Simulation summary

the gas-phase dissociation GeF3(NH2) → GeF3 + NH2
functional: B2GP-PLYP-D3(BJ)//ωB97X-D3(BJ)
remark: not checked against measurements
bond dissociation energy at 0 K: 3.87 eV

the gas-phase dissociation WO2Br → WO2 + Br
functional: B2GP-PLYP-D3(BJ)//ωB97X-D3(BJ)
remark: not checked against measurements
bond dissociation energy at 0 K: 4.30 eV

the gas-phase dissociation GeCl2(NEt2) → GeCl(NEt2) + Cl
functional: B2GP-PLYP-D3(BJ)//ωB97X-D3(BJ)
remark: not checked against measurements
bond dissociation energy at 0 K: 1.95 eV

gas-phase dissociation (SiH2O)3 → H5O3Si3 (SMILES O1[SiH]O[SiH2]O[SiH2]1) + H, parent molecule: cyclotrisiloxane
functional: ωB97M-V//ωB97X-D3(BJ)
remark: not checked against measurements
bond dissociation energy at 0 K: 4.05 eV

the gas-phase dissociation GaH3(PH3) → GaH3 + PH3
functional: ωB97M-V//ωB97X-D3(BJ)
remark: not checked against measurements
bond dissociation energy at 0 K: 0.43 eV

the gas-phase dissociation VOBr2 → VBr2 + O
functional: r2SCAN-D4//ωB97X-D3(BJ)
remark: not checked against measurements
bond dissociation energy at 0 K: 6.23 eV

gas-phase dissociation GeCl3(OtBu) → GeCl3 + OtBu
functional: B2GP-PLYP-D3(BJ)//ωB97X-D3(BJ)
remark: not checked against measurements
bond dissociation energy at 0 K: 3.82 eV

the gas-phase dissociation Hf(NMe2)2(NEtMe) → Hf(NMe2)2 + NEtMe
functional: B2GP-PLYP-D3(BJ)//ωB97X-D3(BJ)
remark: not checked against measurements
bond dissociation energy at 0 K: 3.78 eV

the gas-phase dissociation HfCl3(NEtMe) → HfCl2(NEtMe) + Cl
functional: ωB97M-V//ωB97X-D3(BJ)
remark: not checked against measurements
bond dissociation energy at 0 K: 5.35 eV

dissociation of RuBr(CO)₃ into Ru(CO)₃ and Br in the gas phase
functional: PBE0-D3(BJ)//ωB97X-D3(BJ)
remark: not checked against measurements
bond dissociation energy at 0 K: 3.06 eV

dissociation of ScCl₃(AsH₃) into ScCl₂(AsH₃) and Cl in the gas phase
functional: PBE0-D3(BJ)//ωB97X-D3(BJ)
remark: not checked against measurements
bond dissociation energy at 0 K: 5.20 eV

gas-phase dissociation CoCl2(NHMe2) → CoCl2 + HNMe2
functional: PBE0-D3(BJ)//ωB97X-D3(BJ)
remark: not checked against measurements
bond dissociation energy at 0 K: 1.33 eV